amorphous HfO2 with 6.7 OH per nm², reaction C2H5S* + H2O → EtSH + OH* at a full inhibitor layer of ethanethiol (bound by EtSH + OH* → C2H5S* + H2O; 3.3 per nm²), 1.19 nm² cell / r2SCAN+rVV10 (remark: this method missed its lab check on layers' densities and losses; one patch of a glass that a learned potential made; the reference surface relaxed to a lower form; the saddle may be that of another motion) / transition-state energy relative to the adsorbed state: 0.69 eV / ΔE‡ relative to the separated reactants: -0.04 eV
bare W(110), reaction [C4H9S]* + Hf(OtBu)4 → OtBu* + [C4H9S]Hf(OtBu)3 (Hf(OtBu)4 = tetrakis(tert-butoxo)hafnium) at a full inhibitor layer of butanethiol (bound by BuSH → C4H9S* + ½ H2; 6.1 per nm²), 1.48 nm² cell, gas at 10 Pa / transition-state theory on optB88-vdW//r2SCAN+rVV10 (remark: not checked against measurements; a surface atom is drawn up, over an unknown barrier; an inhibitor lifts off the surface, over an unknown barrier; from a constrained structure, not a true saddle; the final products' energy is unknown; with estimated vibrations) / log10 of net reaction events per site per second at 150 °C, disregarding competing reactions: -101.7 / log10 of net reaction events per site per second at 250 °C, disregarding competing reactions: -83.6 / log10 of net reaction events per site per second at 350 °C, disregarding competing reactions: -71.4